Computed values

Within PBEsol ΔSCF on r2SCAN+rVV10 geometries, a C atom (in C2H6HfN; bonded to 3 H and N; one of 2 alike) of the adsorbed product of the step O-H* + (O)2Hf(NMe2)2* → (O)3Hf(NMe2)* + HNMe2 (earlier: Hf(NMe2)4 binds at O-H and loses NMe2 as HNMe2, then the grafted group loses NMe2 as HNMe2 to another O-H) on hydroxylated monoclinic HfO2(001), with 7.6 bridging OH per nm² (coverage 0.95 per nm²) (remark: not checked against measurements; the product may have lower forms) is found to have a core-level C 1s binding-energy shift (relative to C bonded to 3 H and N in gaseous Hf(NMe2)4, a mean over 8 such atoms) of -0.75 eV. A C atom (in C2H7NSi; bonded to 3 H and N; one of 2 alike) of the adsorbed product of the step O-H* + O-SiH(NMe2)2* → (O)2SiH(NMe2)* + HNMe2 (earlier: SiH(NMe2)3 binds at O-H and loses NMe2 as HNMe2) on hydroxylated α-Al2O3(0001), with 15.3 bridging OH per nm² (coverage 0.73 per nm²) was studied in r2SCAN+rVV10 (remark: the product may have lower forms), where its shortest bond length C-H equals 1.09 Å, its longest bond length C-H equals 1.10 Å, its bond length C-N equals 1.46 Å and its height above the adsorbate-free surface's top heavy atom equals 2.9 Å.